Computed values

Within vdW-DF3-opt1, In substituting for Ga in Sr3Ga2P4 in C2/c (1 in 8) (remark: doubtful: it includes the strain energy of another functional's geometry) is found to have a substitution energy of 0.43 eV.